First-principles data

Calculations on AlHg$_2$KS$_4$ in I222 with r2SCAN meta-GGA yield an orientationally averaged effective hole mass (harmonic average) of 1.401 mₑ.

With DD-RSH-CAM, we obtain for AlLiO$_2$ in R3m a calculated band gap of 5.96 eV.

With HSE06 hybrid DFT, we obtain for the (1 1 0) surface of Fe$_3$RuTi$_4$ in P4/mmm (t$_{film}$ = 4.2 Å) a density of states within about 0.2 eV of the Fermi energy of 0.633 states/eV per atom.

Calculations on InGa$_2$B$_3$AsSb$_5$ in Pmm2 with PET-OMAD-S (machine-learned potential) yield a volume of 22.6 Å^3/atom.

Calculations on the (1 1 0) surface of Al$_2$Ir$_3$Mo in P4/mmm (t$_{film}$ = 12.2 Å) with HSE06 hybrid DFT (remark: doubtful: it includes the strain energy of another functional's geometry) yield a surface formation energy of 2.75 J/m2.

Calculations on InAlB4N6 in P3m1 with HISS yield a calculated widest gap in the density of states around E$_F$ of 1.980 eV and a calculated E$_{LUMO}$ − E$_{HOMO}$ of 1.980 eV.

With HSE06 hybrid DFT, we obtain for the (010) surface of In3Se2S2 in C2/m (5.8 Å film) (remark: doubtful: it includes the strain energy of another functional's geometry) a surface formation energy of 0.41 J/m2.

With r2SCAN+D3(BJ)-ATM, we obtain for Mg at the Sc position in ZrSc$_2$Ba$_3$O$_9$ in P$\bar{3}$m1 (doped with 16.7% magnesium) a density of states within about 0.4 eV of the Fermi energy of 0.869 states/eV per atom.

Calculations on neutral interstitial Sc in ScMgSe$_2$ in P$\bar{3}$m1 (36 atoms/cell) with r2SCAN meta-GGA yield a maximum host-atom displacement of 0.741 Å.

With DFT (PBEsol), we obtain for a (10$\bar{1}$0) thin film of CrAg$_2$O$_2$ (approximately 10 Å thick) a density of states within about 0.2 eV of the Fermi energy of 0.308 states/eV per atom, a spin polarization near the Fermi level of 72.77 % and a maximum spin magnetic moment on a single atom of 2.357 μB.

Calculations on the (110) surface of LaOH in F-43m (9.9 Å film) with HSE06 hybrid DFT yield an ionisation energy of 4.97 eV.

Calculations on WV$_9$ in P2$_1$/m with r2SCAN meta-GGA yield a density of states within about 0.4 eV of the Fermi energy of 1.446 states/eV per atom.